First-principles data

We ran LDA on Cs2YbCl4 (space group I4/mmm) and found that its wavenumber of the lowest-lying optical phonon at the Brillouin zone centre (negative if imaginary) is 41.72 cm⁻¹.